With DFT (r2SCAN), we obtain for Aurivillius-phase Bi2O9W2 (Pbcn, no. 60) (600 K) a phonon frequency below which 50% of the heat is carried for a grain size of 100 nm of 104 cm-1 and a phonon frequency below which 90% of the heat is carried for a grain size of 100 nm of 744 cm-1.